Computed values

Crystal  System  Theory  Remark  Outward kinetic energy left to the Mg once it has escaped (estimated after a recoil of 12.64 eV) [eV]  Outward kinetic energy left to the Mg once it has escaped (estimated after a recoil of 13.34 eV) [eV]  Outward kinetic energy left to the Mg once it has escaped (estimated after a recoil of 15.94 eV) [eV]
bare MgO(100) surface  recoil ejection of Mg from the surface, Mg atom 0.04 Å below the topmost atom, with 5 Mg-O bonds to the surface, recoil along the outward surface normal, 1.41 nm² cell, 0 K  r2SCAN molecular dynamics  not checked against measurements  0.16  0.86  3.48